{"compound": "Ti-Ta-Nb compound TiTa₃Nb₂", "space_group": "No. 65", "system": "(131) surface", "method": "GGA-PBEsol", "γ_surf [J/m²]": 2.4}